Relaxed structures from a DFT study of F on N's site at the threading edge (a-type) dislocation in GaN (P63mc)

They can include metastable forms and reference structures, such as a clean host or a free molecule. Learned potentials proposed many of the starting structures, and made any amorphous part.

The defect in the dipole's cell (FGa340N339), relaxed in r2SCAN:
680
Lattice="27.1075 0 -0.0001 1.6682 27.6389 -0.0003 0 0 10.3674" pbc="T T T"
Ga 19.476 0.161 0.002
Ga 22.83 0.19 0.009
Ga 16.091 0.303 -0.001
Ga 26.24 0.372 0.008
Ga 12.69 0.51 -0.001
Ga 2.546 0.565 0.005
Ga 5.939 0.709 0.002
Ga 9.299 0.69 0
Ga 21.15 2.887 0
Ga 24.473 2.95 0.001
Ga 0.744 3.11 0.001
Ga 4.165 3.313 0
Ga 7.625 3.471 0
Ga 1.482 17.211 -0.001
Ga 2.907 20.076 -0.001
Ga 6.05 20.162 0
Ga 20.79 22.325 0.046
Ga 17.41 22.595 0.003
Ga 28.284 22.739 0.005
Ga 4.4 22.859 0.004
Ga 7.634 22.915 0.001
Ga 22.848 25.017 0.022
Ga 19.373 25.152 0.008
Ga 26.31 25.261 0.015
Ga 15.953 25.38 -0.001
Ga 2.61 25.477 0.008
Ga 5.96 25.604 0.003
Ga 9.274 25.635 0.001
Ga 22.663 16.448 0.056
Ga 21.205 19.516 0.081
N 18.031 8.427 1.944
N 21.16 8.376 1.944
N 24.295 8.42 1.944
N 14.937 8.57 1.942
N 27.403 8.558 1.944
N 3.321 8.789 1.935
N 11.919 8.788 1.934
N 6.142 9.188 1.885
N 9.101 9.183 1.886
N 19.632 11.176 1.934
N 22.698 11.167 1.934
N 16.596 11.314 1.935
N 25.746 11.287 1.936
N 1.631 11.521 1.935
N 13.607 11.534 1.934
N 4.568 11.818 1.921
N 10.675 11.82 1.919
N 7.623 11.938 1.915
N 21.167 13.92 1.919
N 18.153 14.044 1.925
N 24.193 14.002 1.922
N 15.184 14.291 1.933
N 27.162 14.263 1.934
N 3.033 14.508 1.933
N 12.209 14.521 1.931
N 6.081 14.649 1.93
N 9.166 14.654 1.929
N 19.678 16.727 1.906
N 22.675 16.677 1.911
N 16.751 17.045 1.932
N 25.599 16.995 1.927
N 1.484 17.225 1.94
N 13.76 17.252 1.934
N 4.533 17.372 1.939
N 7.625 17.426 1.938
N 10.715 17.386 1.937
N 21.207 19.417 1.893
N 23.978 19.711 1.867
N 18.4 19.786 1.917
N 26.958 19.937 1.936
N 15.399 19.976 1.933
N 2.927 20.081 1.944
N 12.323 20.109 1.941
N 6.056 20.164 1.946
N 9.198 20.174 1.944
N 20.668 22.401 1.94
N 19.468 0.15 1.971
N 22.82 0.166 1.978
N 16.082 0.291 1.965
N 26.242 0.345 1.971
N 2.546 0.532 1.969
N 12.689 0.483 1.964
N 5.94 0.689 1.971
N 9.3 0.671 1.97
N 17.836 2.913 1.963
N 21.147 2.873 1.963
N 24.47 2.928 1.966
N 0.746 3.083 1.965
N 14.481 3.055 1.962
N 4.165 3.28 1.969
N 11.081 3.259 1.967
N 7.626 3.463 1.982
N 19.528 5.619 1.955
N 22.781 5.62 1.956
N 16.265 5.699 1.956
N 26.058 5.703 1.958
N 2.281 5.871 1.962
N 12.957 5.864 1.96
N 5.7 6.149 1.972
N 9.551 6.14 1.972
N 24.982 22.55 2.024
N 17.388 22.584 1.961
N 28.252 22.723 1.965
N 4.391 22.847 1.959
N 14.113 22.772 1.952
N 7.631 22.905 1.956
N 10.868 22.88 1.954
N 22.815 25.003 1.995
N 19.339 25.173 1.971
N 26.316 25.254 1.979
N 2.611 25.444 1.969
N 15.945 25.358 1.961
N 12.59 25.538 1.961
N 5.96 25.582 1.965
N 9.275 25.618 1.963
Ga 22.663 18.513 2.515
Ga 19.725 18.551 2.526
Ga 19.025 21.578 2.526
Ga 19.486 2.002 2.592
Ga 22.814 2.018 2.596
Ga 16.128 2.13 2.591
Ga 26.195 2.176 2.598
Ga 12.741 2.324 2.593
Ga 2.494 2.365 2.599
Ga 5.921 2.544 2.6
Ga 9.322 2.529 2.598
Ga 21.154 4.714 2.591
Ga 17.878 4.756 2.59
Ga 24.437 4.768 2.592
Ga 0.655 4.913 2.593
Ga 14.571 4.891 2.589
Ga 4.05 5.112 2.598
Ga 11.194 5.096 2.595
Ga 7.628 5.325 2.634
Ga 16.434 7.537 2.59
Ga 19.579 7.457 2.589
Ga 22.741 7.457 2.59
Ga 25.897 7.538 2.591
Ga 1.903 7.69 2.592
Ga 13.335 7.687 2.591
Ga 4.917 7.907 2.591
Ga 10.325 7.901 2.591
Ga 21.163 10.206 2.587
Ga 18.073 10.26 2.587
Ga 24.258 10.251 2.588
Ga 15.03 10.409 2.587
Ga 27.317 10.395 2.589
Ga 3.204 10.627 2.586
Ga 12.039 10.628 2.584
Ga 6.123 10.976 2.584
Ga 9.122 10.973 2.584
Ga 19.625 12.996 2.581
Ga 22.702 12.986 2.582
Ga 16.598 13.146 2.582
Ga 25.754 13.114 2.585
Ga 1.622 13.363 2.585
Ga 13.622 13.377 2.583
Ga 4.593 13.628 2.588
Ga 10.653 13.631 2.586
Ga 7.624 13.736 2.587
Ga 21.146 15.726 2.572
Ga 24.239 15.814 2.58
Ga 18.131 15.865 2.574
Ga 15.188 16.136 2.581
Ga 27.169 16.105 2.584
Ga 3.048 16.335 2.59
Ga 12.2 16.348 2.586
Ga 6.091 16.467 2.589
Ga 9.159 16.471 2.588
Ga 25.54 18.831 2.565
Ga 16.839 18.896 2.576
Ga 1.429 19.063 2.59
Ga 13.822 19.088 2.583
Ga 4.51 19.202 2.59
Ga 10.743 19.215 2.587
Ga 7.627 19.254 2.589
Ga 15.698 21.798 2.571
Ga 26.699 21.753 2.616
Ga 2.799 21.908 2.597
Ga 12.459 21.939 2.583
Ga 6.022 21.995 2.592
Ga 9.239 22.006 2.588
Ga 21.014 24.157 2.564
Ga 24.652 24.337 2.632
Ga 17.594 24.416 2.572
Ga 28.068 24.538 2.605
Ga 14.224 24.606 2.584
Ga 4.314 24.677 2.596
Ga 7.622 24.741 2.592
Ga 10.912 24.717 2.589
Ga 22.808 26.885 2.597
Ga 19.411 27.005 2.586
Ga 26.244 27.08 2.604
Ga 16.013 27.196 2.588
Ga 2.548 27.271 2.601
Ga 5.938 27.421 2.596
Ga 12.626 27.382 2.59
Ga 9.282 27.464 2.593
Ga 7.62 8.455 2.713
Ga 23.673 21.362 2.751
N 21.154 4.731 4.549
N 17.88 4.772 4.549
N 14.577 4.91 4.549
N 16.442 7.534 4.535
N 19.581 7.459 4.537
N 22.739 7.461 4.537
N 25.889 7.539 4.536
N 1.885 7.682 4.531
N 13.355 7.676 4.53
N 4.882 7.882 4.52
N 10.361 7.874 4.52
N 7.62 8.162 4.506
N 18.068 10.249 4.528
N 21.162 10.2 4.528
N 24.261 10.243 4.529
N 15.024 10.392 4.528
N 27.325 10.377 4.529
N 3.214 10.607 4.526
N 12.031 10.608 4.525
N 6.138 10.933 4.502
N 9.108 10.93 4.502
N 19.618 12.982 4.518
N 22.706 12.974 4.519
N 16.587 13.129 4.522
N 25.769 13.093 4.522
N 1.639 13.339 4.528
N 13.608 13.354 4.526
N 4.609 13.603 4.52
N 10.639 13.607 4.519
N 7.625 13.714 4.515
N 21.148 15.697 4.496
N 18.124 15.848 4.511
N 24.251 15.782 4.505
N 15.18 16.112 4.524
N 27.179 16.078 4.529
N 3.061 16.313 4.529
N 12.191 16.328 4.526
N 6.097 16.452 4.527
N 9.157 16.456 4.526
N 22.715 18.423 4.459
N 19.687 18.516 4.462
N 25.538 18.803 4.52
N 16.843 18.871 4.523
N 1.431 19.041 4.537
N 13.825 19.072 4.531
N 4.513 19.192 4.538
N 7.63 19.247 4.536
N 10.744 19.205 4.534
N 19.007 21.557 4.541
N 15.708 21.794 4.543
N 12.466 21.941 4.544
N 6.02 22 4.548
N 9.242 22.01 4.545
N 19.483 2.027 4.558
N 22.818 2.048 4.56
N 16.128 2.155 4.555
N 26.195 2.21 4.559
N 2.494 2.4 4.561
N 12.74 2.354 4.558
N 5.923 2.568 4.569
N 9.32 2.551 4.568
N 24.435 4.789 4.55
N 0.65 4.938 4.551
N 4.046 5.14 4.56
N 11.199 5.12 4.559
N 7.628 5.336 4.593
N 23.372 21.416 4.595
N 26.639 21.74 4.564
N 2.785 21.911 4.553
N 21.032 24.222 4.561
N 17.594 24.44 4.551
N 24.624 24.36 4.59
N 14.226 24.624 4.551
N 28.056 24.561 4.566
N 4.312 24.698 4.558
N 10.913 24.732 4.551
N 7.623 24.757 4.554
N 22.81 26.921 4.572
N 19.414 27.034 4.56
N 26.241 27.114 4.568
N 16.011 27.225 4.555
N 2.548 27.304 4.563
N 5.94 27.448 4.561
N 12.624 27.406 4.557
N 9.283 27.485 4.559
Ga 22.683 16.614 5.111
Ga 19.473 0.175 5.189
Ga 22.829 0.196 5.191
Ga 16.083 0.316 5.185
Ga 26.239 0.375 5.194
Ga 12.687 0.512 5.183
Ga 2.543 0.561 5.19
Ga 5.937 0.708 5.186
Ga 9.298 0.69 5.184
Ga 17.836 2.933 5.182
Ga 21.149 2.89 5.184
Ga 24.474 2.952 5.185
Ga 0.744 3.111 5.185
Ga 14.482 3.078 5.181
Ga 4.164 3.311 5.184
Ga 11.079 3.289 5.181
Ga 7.624 3.471 5.184
Ga 19.529 5.625 5.179
Ga 22.781 5.627 5.18
Ga 16.269 5.706 5.176
Ga 26.056 5.713 5.178
Ga 2.275 5.882 5.174
Ga 12.963 5.872 5.171
Ga 5.701 6.175 5.17
Ga 9.546 6.163 5.168
Ga 18.03 8.416 5.178
Ga 21.16 8.368 5.179
Ga 24.296 8.41 5.179
Ga 27.401 8.543 5.18
Ga 14.94 8.553 5.179
Ga 3.315 8.767 5.179
Ga 11.927 8.764 5.178
Ga 6.173 9.132 5.157
Ga 9.07 9.126 5.157
Ga 22.702 11.149 5.177
Ga 19.625 11.157 5.175
Ga 16.585 11.295 5.177
Ga 25.76 11.265 5.178
Ga 1.645 11.498 5.178
Ga 13.595 11.51 5.175
Ga 4.589 11.79 5.173
Ga 10.655 11.791 5.172
Ga 7.624 11.914 5.171
Ga 21.162 13.89 5.17
Ga 18.139 14.026 5.174
Ga 24.213 13.97 5.175
Ga 27.185 14.241 5.178
Ga 15.166 14.267 5.173
Ga 3.053 14.487 5.179
Ga 12.191 14.499 5.177
Ga 6.089 14.635 5.178
Ga 9.158 14.638 5.177
Ga 19.672 16.71 5.167
Ga 16.739 17.024 5.169
Ga 25.62 16.984 5.183
Ga 1.496 17.21 5.182
Ga 13.75 17.233 5.178
Ga 4.54 17.363 5.183
Ga 7.625 17.418 5.181
Ga 10.708 17.374 5.18
Ga 21.223 19.234 5.157
Ga 23.981 19.699 5.211
Ga 18.421 19.761 5.174
Ga 26.947 19.926 5.194
Ga 15.41 19.964 5.178
Ga 2.921 20.078 5.19
Ga 12.327 20.103 5.181
Ga 6.054 20.164 5.185
Ga 9.199 20.173 5.183
Ga 20.62 22.477 5.216
Ga 17.395 22.609 5.169
Ga 28.207 22.725 5.2
Ga 14.121 22.785 5.178
Ga 4.376 22.858 5.188
Ga 7.627 22.915 5.184
Ga 10.87 22.89 5.181
Ga 22.844 25.05 5.208
Ga 19.341 25.198 5.185
Ga 26.299 25.274 5.22
Ga 15.946 25.385 5.181
Ga 2.598 25.466 5.195
Ga 5.955 25.601 5.188
Ga 9.272 25.635 5.184
Ga 12.59 25.558 5.182
Ga 24.872 22.52 5.283
N 21.235 19.428 7.014
N 12.692 0.48 7.148
N 17.837 2.909 7.146
N 21.146 2.871 7.148
N 24.47 2.928 7.149
N 14.485 3.049 7.146
N 0.747 3.083 7.149
N 19.527 5.617 7.139
N 22.78 5.618 7.14
N 16.265 5.697 7.14
N 26.058 5.702 7.142
N 2.282 5.872 7.146
N 12.958 5.863 7.144
N 18.029 8.424 7.127
N 21.159 8.373 7.128
N 24.295 8.417 7.128
N 14.938 8.57 7.127
N 27.403 8.557 7.127
N 3.321 8.79 7.119
N 11.92 8.788 7.118
N 6.141 9.189 7.069
N 9.101 9.183 7.069
N 19.629 11.169 7.115
N 22.697 11.161 7.117
N 16.598 11.319 7.12
N 25.747 11.282 7.118
N 1.629 11.525 7.121
N 13.607 11.534 7.118
N 4.567 11.819 7.104
N 10.675 11.82 7.103
N 7.623 11.938 7.099
N 21.159 13.899 7.101
N 24.196 13.984 7.108
N 18.16 14.056 7.11
N 15.185 14.292 7.116
N 27.156 14.274 7.122
N 3.032 14.509 7.116
N 12.211 14.522 7.114
N 6.081 14.65 7.114
N 9.166 14.654 7.113
N 22.659 16.571 7.051
N 19.702 16.763 7.092
N 16.758 17.046 7.11
N 25.568 17.026 7.127
N 1.475 17.227 7.121
N 13.764 17.253 7.118
N 4.53 17.371 7.123
N 7.624 17.426 7.122
N 10.716 17.386 7.121
N 18.416 19.779 7.106
N 26.93 19.93 7.131
N 15.406 19.977 7.119
N 2.917 20.076 7.133
N 12.326 20.109 7.125
N 6.052 20.162 7.131
N 9.198 20.174 7.129
N 20.798 22.312 7.125
N 17.404 22.587 7.127
N 28.249 22.713 7.141
N 4.39 22.844 7.14
N 14.119 22.772 7.134
N 7.631 22.904 7.139
N 10.87 22.879 7.137
N 15.951 25.352 7.144
N 12.592 25.536 7.145
N 5.96 25.581 7.148
N 9.275 25.617 7.147
N 19.472 0.141 7.157
N 22.822 0.167 7.159
N 16.092 0.273 7.151
N 26.243 0.347 7.156
N 2.546 0.532 7.152
N 5.94 0.688 7.155
N 9.3 0.67 7.154
N 4.166 3.28 7.153
N 11.082 3.258 7.151
N 7.626 3.463 7.165
N 5.7 6.15 7.157
N 9.551 6.139 7.155
N 23.869 19.74 7.159
N 24.98 22.511 7.162
N 22.817 25.001 7.177
N 19.368 25.122 7.153
N 26.318 25.258 7.176
N 2.611 25.442 7.152
Ga 22.701 18.346 7.488
Ga 22.191 21.004 7.73
Ga 19.486 1.996 7.778
Ga 22.815 2.017 7.78
Ga 16.133 2.12 7.776
Ga 26.195 2.176 7.782
Ga 12.742 2.322 7.777
Ga 2.494 2.365 7.782
Ga 5.922 2.544 7.783
Ga 9.322 2.528 7.782
Ga 21.153 4.713 7.775
Ga 17.878 4.752 7.774
Ga 24.436 4.768 7.776
Ga 0.656 4.913 7.777
Ga 14.573 4.887 7.773
Ga 4.051 5.112 7.781
Ga 11.195 5.095 7.779
Ga 7.629 5.325 7.818
Ga 16.433 7.535 7.773
Ga 19.578 7.455 7.773
Ga 22.741 7.456 7.774
Ga 25.897 7.537 7.775
Ga 1.904 7.69 7.776
Ga 13.336 7.687 7.774
Ga 4.917 7.908 7.775
Ga 10.326 7.9 7.774
Ga 21.161 10.202 7.77
Ga 24.258 10.248 7.771
Ga 18.071 10.256 7.771
Ga 15.031 10.411 7.771
Ga 27.319 10.393 7.773
Ga 3.203 10.629 7.77
Ga 12.039 10.628 7.768
Ga 6.122 10.976 7.768
Ga 9.122 10.973 7.768
Ga 19.618 12.984 7.763
Ga 22.7 12.977 7.765
Ga 25.759 13.107 7.766
Ga 16.602 13.153 7.766
Ga 1.618 13.37 7.769
Ga 13.623 13.378 7.766
Ga 4.591 13.629 7.771
Ga 10.654 13.631 7.77
Ga 7.624 13.736 7.77
Ga 21.133 15.689 7.752
Ga 24.242 15.787 7.755
Ga 18.143 15.88 7.76
Ga 15.192 16.135 7.764
Ga 27.151 16.127 7.772
Ga 3.04 16.337 7.773
Ga 12.202 16.349 7.77
Ga 6.088 16.468 7.773
Ga 9.159 16.472 7.772
Ga 19.728 18.57 7.759
Ga 16.837 18.887 7.762
Ga 25.48 18.904 7.814
Ga 1.406 19.065 7.776
Ga 13.825 19.088 7.769
Ga 4.503 19.201 7.776
Ga 10.744 19.215 7.772
Ga 7.626 19.253 7.774
Ga 18.943 21.557 7.776
Ga 15.693 21.797 7.765
Ga 26.629 21.77 7.769
Ga 2.79 21.909 7.775
Ga 12.46 21.939 7.768
Ga 6.02 21.995 7.774
Ga 9.24 22.006 7.772
Ga 21.069 24.184 7.785
Ga 24.65 24.237 7.803
Ga 17.594 24.416 7.774
Ga 28.064 24.527 7.782
Ga 14.225 24.606 7.771
Ga 4.313 24.675 7.778
Ga 7.622 24.74 7.775
Ga 10.912 24.717 7.773
Ga 22.823 26.881 7.785
Ga 19.425 26.983 7.777
Ga 26.242 27.075 7.789
Ga 16.015 27.192 7.774
Ga 2.547 27.269 7.782
Ga 5.937 27.421 7.779
Ga 12.627 27.381 7.775
Ga 9.282 27.463 7.777
Ga 7.619 8.456 7.897
F 22.618 18.199 9.522
N 22.07 20.955 9.649
N 19.486 2.018 9.743
N 22.818 2.043 9.745
N 16.132 2.147 9.738
N 26.195 2.209 9.743
N 2.496 2.402 9.745
N 12.741 2.352 9.741
N 21.154 4.729 9.733
N 17.881 4.768 9.732
N 24.435 4.788 9.734
N 0.65 4.938 9.735
N 14.578 4.907 9.733
N 4.046 5.141 9.744
N 11.2 5.12 9.742
N 16.442 7.532 9.718
N 19.581 7.457 9.721
N 22.739 7.46 9.721
N 25.889 7.539 9.72
N 1.885 7.682 9.714
N 13.356 7.675 9.713
N 4.881 7.883 9.704
N 10.361 7.873 9.703
N 7.619 8.163 9.69
N 18.066 10.246 9.712
N 21.161 10.199 9.712
N 24.262 10.243 9.713
N 15.025 10.392 9.712
N 27.325 10.379 9.713
N 3.211 10.611 9.709
N 12.031 10.607 9.708
N 6.137 10.934 9.685
N 9.108 10.93 9.685
N 19.609 12.974 9.699
N 22.705 12.973 9.703
N 16.589 13.133 9.705
N 25.772 13.094 9.704
N 1.631 13.349 9.712
N 13.608 13.354 9.709
N 4.606 13.604 9.704
N 10.639 13.607 9.702
N 7.624 13.714 9.699
N 21.137 15.684 9.68
N 24.232 15.792 9.687
N 18.142 15.86 9.693
N 15.184 16.11 9.708
N 27.142 16.106 9.714
N 3.049 16.315 9.713
N 12.193 16.328 9.71
N 6.093 16.452 9.711
N 9.156 16.456 9.71
N 19.798 18.534 9.665
N 16.861 18.856 9.703
N 25.376 18.876 9.733
N 1.4 19.037 9.722
N 13.834 19.07 9.715
N 4.505 19.189 9.722
N 7.629 19.245 9.72
N 10.747 19.204 9.718
N 18.956 21.553 9.724
N 15.701 21.794 9.727
N 26.787 21.765 9.726
N 2.832 21.91 9.733
N 12.466 21.94 9.727
N 6.034 21.998 9.73
N 9.247 22.009 9.728
N 21.061 24.18 9.746
N 17.597 24.433 9.738
N 14.227 24.623 9.735
N 28.079 24.571 9.749
N 4.32 24.7 9.742
N 10.915 24.732 9.735
N 7.626 24.757 9.737
N 19.422 27.008 9.743
N 16.013 27.221 9.739
N 2.553 27.311 9.745
N 12.625 27.405 9.741
N 5.942 27.45 9.745
N 9.284 27.485 9.743
N 5.924 2.569 9.753
N 9.321 2.551 9.751
N 7.629 5.336 9.777
N 24.644 24.295 9.78
N 22.823 26.902 9.759
N 26.24 27.107 9.754
Ga 6.173 9.133 10.341
Ga 9.07 9.126 10.34
Ga 24.017 20.319 10.332
Ga 17.838 2.927 10.365
Ga 14.485 3.074 10.364
Ga 11.081 3.288 10.364
Ga 19.529 5.623 10.362
Ga 22.781 5.626 10.363
Ga 16.269 5.704 10.36
Ga 26.055 5.713 10.362
Ga 2.275 5.883 10.357
Ga 12.964 5.871 10.355
Ga 5.701 6.176 10.353
Ga 9.547 6.163 10.352
Ga 18.029 8.414 10.363
Ga 21.16 8.367 10.363
Ga 24.296 8.41 10.363
Ga 27.401 8.544 10.364
Ga 14.941 8.553 10.362
Ga 3.314 8.769 10.362
Ga 11.927 8.764 10.361
Ga 22.702 11.146 10.362
Ga 19.622 11.152 10.362
Ga 16.586 11.297 10.36
Ga 25.76 11.265 10.363
Ga 1.642 11.504 10.36
Ga 13.595 11.509 10.359
Ga 4.588 11.791 10.357
Ga 10.655 11.791 10.356
Ga 7.623 11.914 10.355
Ga 21.148 13.867 10.359
Ga 18.141 14.035 10.357
Ga 24.22 13.959 10.359
Ga 15.166 14.266 10.358
Ga 27.177 14.259 10.358
Ga 3.051 14.489 10.363
Ga 12.192 14.498 10.36
Ga 6.088 14.635 10.362
Ga 9.158 14.638 10.361
Ga 19.688 16.745 10.358
Ga 16.745 17.017 10.359
Ga 25.574 17.042 10.354
Ga 13.754 17.232 10.361
Ga 4.534 17.361 10.366
Ga 7.623 17.417 10.365
Ga 10.709 17.373 10.364
Ga 18.438 19.753 10.352
Ga 26.906 19.935 10.355
Ga 15.423 19.962 10.361
Ga 12.332 20.102 10.364
Ga 9.199 20.172 10.366
Ga 25.015 22.445 10.365
Ga 14.122 22.781 10.363
Ga 10.872 22.889 10.365
Ga 12.592 25.557 10.366
